BaSrLaRuO6 (space group R3), -1.5% biaxial strain in the (0001) plane / PBE / lattice parameter a 6.016 angstrom / unit cell dimension c 14.70 angstrom / D_calc 6.065 g/cm^3 / average nearest-neighbor distance 2.138 angstrom / minimum first-shell coordination distance d_min of Ba 2.669 angstrom / distance from Ba to its farthest first-shell neighbor 3.062 angstrom
ZrGa2-type Al2Ti, uniaxial strain ∥ [010]: +1% / PBE / average DOS within approximately ±0.2 eV of the Fermi level 0.451 states/eV per atom / energy difference ΔE with respect to the unstrained lattice 0.872 meV atom⁻¹ / axial stress under uniaxial loading (tensile positive) 1.765 GPa
WSnO5 (space group No. 107), external pressure of 15 GPa / PBEsol / volumetric change -14.16 %
InAuK2I6 (space group No. 123), external pressure of 6 GPa / PBE (remark: doubtful) / average DOS within approximately ±0.2 eV of the Fermi level 0.099 states/eV per atom
Sn2PbBaO6 (space group No. 123) / vdW-DF-cx / m_e* 0.22 m_e
AlInCu2O4 (space group No. 164) / GW (G0W0 from PBE) / calculated smallest valence-to-conduction band gap at the same k-point 2.629 eV
MnMg3O4 (space group No. 12), uniaxial strain ∥ [001]: +1.5% / rigid-ion Morse (force field) / energy difference ΔE with respect to the unstrained lattice 1.583 meV atom⁻¹ / axial stress under uniaxial loading (tensile positive) 3.406 GPa
GeSi4 (space group No. 8), (100) biaxial strain, ε_∥ = +1%, ε_⊥ = 0 / PBE / average nearest-neighbor distance 2.392 angstrom / minimum first-shell coordination distance d_min of Ge 2.432 angstrom / distance from Ge to its farthest first-shell neighbor 2.451 angstrom
In4S5Se (space group No. 5), external pressure of 4 GPa / PBE / lattice parameter a 11.48 angstrom / unit cell dimension b 6.600 angstrom / unit cell dimension c 7.058 angstrom / D_calc 5.219 g/cm^3 / average nearest-neighbor distance 2.549 angstrom / minimum first-shell coordination distance d_min of S 2.528 angstrom
SnTiHf2S8, nanosheet, +1.5% in-plane uniaxial strain perpendicular to the shortest lattice vector, other dimensions fixed / PET-OMat-S+D3(BJ) (machine-learned potential) / energy difference ΔE with respect to the unstrained lattice 1.855 meV atom⁻¹ / σ_2D (uniaxial, tensile positive) 1.047 N/m
GaMnRbF6 (space group No. 74) / PBE+U / magnetization M 0.00 μB/atom
fcc silver, uniaxial strain ∥ [001]: +2% / PBEsol / average DOS within approximately ±0.2 eV of the Fermi level 0.262 states/eV per atom / Fermi-surface average of v_F 14.20 10⁵ m/s / energy difference ΔE with respect to the unstrained lattice 0.393 meV atom⁻¹ / axial stress under uniaxial loading (tensile positive) 1.064 GPa
NbZrHf2O8 (space group No. 25) / PBEsol / cell volume per atom 10.7 Å^3/atom
copper germanide (space group No. 187) / PBEsol+D3 (remark: doubtful) / Fermi-surface average of v_F 8.497 10⁵ m/s
diplatinum silicide (space group No. 139) / CHGNet 0.3.0 (machine-learned potential) (remark: doubtful; without LO-TO splitting) / maximum zone-center phonon frequency (no LO-TO splitting) 229 cm-1
AlBP2 (space group No. 12) / rev-vdW-DF2 / E_f -0.24 eV atom⁻¹